{"formula": "the gas-phase reaction ScCp2(NMe2) → ScCp2 + NMe2", "xc": "ωB97M-V//PBE0-D3(BJ)", "remark": "not checked against measurements; unsure, as CCSD(T) disagrees", "bond dissociation enthalpy, ΔH_298 [kJ mol⁻¹]": 310.9, "ΔG_rxn at 298 K and 1 bar [kJ mol⁻¹]": 246, "ΔG_rxn at 500 K and 1 bar [kJ mol⁻¹]": 204, "ΔG_rxn at 700 K and 1 bar [kJ mol⁻¹]": 163}
{"formula": "the gas-phase dissociative electron attachment e⁻ + SiH2(NHMe2) → SiH(NHMe2) + H⁻", "xc": "ωB97M-V//ωB97X-D3(BJ)", "remark": "not checked against measurements", "0 K thermochemical limit for the reaction [eV]": 2.63}
{"formula": "freestanding ZrO2 membrane with (111) faces and 3 cation layers, derived from the polar oIII polymorph (Pca2_1)", "case": "polar axis [001], F-substituted surfaces, 4 O per 46 Å² on each face exchanged for 2 F apiece", "xc": "one-shot HSE06 on r2SCAN+rVV10 orbitals and geometries", "remark": "not checked against measurements; it may have no barrier to the lower form; only metastable; the k-mesh can miss a band edge", "Eea relative to the bulk conduction-band edge (positively polarised face) [eV]": 4.42, "electron affinity from the bulk CBM at the negative polar surface [eV]": 4.93}
{"formula": "OH-terminated α-Al2O3(0001) with a bridging-OH coverage of 15.3 per nm²", "case": "reaction O-H* + AlMe2Cl → O-AlMeCl* + CH4 (first ligand exchange), 1.37 nm² slab cell", "xc": "RPBE//r2SCAN+rVV10", "remark": "r2SCAN+rVV10 missed its lab check on barriers", "energy barrier measured from the adsorbed state [eV]": 0.71, "apparent activation energy (TS relative to the separated reactants) [eV]": 0.05, "Ea,rev (from adsorbed products) [eV]": 1.65}
{"formula": "gaseous ZnEt2(OH2)⁻", "case": "doublet, in loosely held pieces, anion of: aquadiethylzinc", "xc": "ωB97X-D3(BJ)", "remark": "the ion is at best metastable", "energy of zero-point vibrations [eV]": 4.076}
{"formula": "the gas-phase dissociative ionization e⁻ + SnHEt2 → SnEt2⁺ + H + 2 e⁻", "xc": "CCSD(T)//ωB97X-D3(BJ)", "remark": "not checked against measurements", "0 K thermochemical limit for the reaction [eV]": 9.44}
{"formula": "bare RuAl(110)", "case": "C atom (bonded to H and 2 C, and to 2 Ru of the surface; one of 2 alike) of intact adsorbed CoCp2, coverage 1.00 per nm²", "xc": "r2SCAN on r2SCAN+rVV10 geometries", "remark": "partly dissociated, with a bond stretched by over 18%; at best metastable, as a reacted form is lower", "C Bader charge (ground state) [e]": -0.27, "QTAIM charge of C in the presence of the core hole, including the hole's charge [e]": -1.11, "Bader electron gain ΔN of the adsorbate in response to core ionization (overestimates the transferred charge)": 0.92}
{"formula": "halite-type Al0.75Sc0.25N with gadolinium replacing 2.08% of the host cations", "case": "0 GPa, Al35Sc12GdN48 quasirandom supercell, single configuration", "xc": "DFT-PBEsol", "remark": "the same calculation in r2SCAN+rVV10 missed its lab check", "energy relative to the wurtzite-type (B4) structure [meV per formula unit]": 98.9}
{"formula": "zirconium silicon telluride", "sg": "P4/nmm, tetragonal", "case": "geometry optimized at the r²SCAN level", "xc": "LAK + Boltzmann transport with a constant mean free path", "remark": "the same calculation in r2SCAN missed its lab check; without dispersion, so weakly bound layers or chains may lie too far apart; so anisotropic that a polycrystal's value can lie far from the mean", "effective carrier density derived from the magnitude of the averaged Hall coefficient at 295 K [×10²² cm⁻³]": 0.708, "μH(295 K) per nm of mean free path [cm² V⁻¹ s⁻¹]": 3.03}
{"formula": "aqueous cleavage of the Si-O bond of C6H18O3Si3 (SMILES C[Si]1(C)O[Si](C)(C)[O:2][Si:1](C)(C)O1, between its mapped atoms) by OH⁻", "case": "3 additional explicit water molecules, 1 M etchant, associative mechanism", "xc": "ωB97M-V/C-PCM//B3LYP-D4", "remark": "this method missed its lab check", "Gibbs free energy barrier at 25 °C (largest rise from the reactants or any preceding minimum) [kJ mol⁻¹]": 71.4, "log10 of the per-bond transition state theory rate in s⁻¹ at 25 °C in 1 M etchant": 0.3}
{"formula": "P21/c HfO2", "case": "epitaxially strained to the (111) plane of the polar phase at -3% biaxial strain, in its own lowest-energy orientation", "xc": "r2SCAN+rVV10", "remark": "not checked against measurements; the monoclinic phase is strongly distorted", "orientationally averaged static dielectric constant, clamped cell": 19.0, "static permittivity normal to the film at fixed strain, with its long axis at about 55° to the film's normal, its twofold axis at about 55° to the film's normal and the normal within its acute angle": 18.4, "mean optical dielectric constant": 4.57, "lowest principal low-frequency permittivity at constant strain, electronic plus ionic": 14.5, "intermediate principal static κ at fixed strain": 18.6, "largest principal static dielectric constant at fixed strain": 23.9}
{"formula": "w-AlN:Lu with Lu at 33.3% of cation sites", "case": "(0001) film, -3% biaxial strain, Al32Lu16N48 SQS cell, homogeneous polarization switching via the h-BN-like structure", "xc": "DFT-r2SCAN", "remark": "the same calculation in r2SCAN+rVV10 missed its lab check; real films switch at far lower fields", "ideal coercive field from the steepest point of the switching energy profile, forward [MV/cm]": 44.7, "homogeneous-switching coercive field from the path's steepest slope, backward [MV/cm]": 45.2}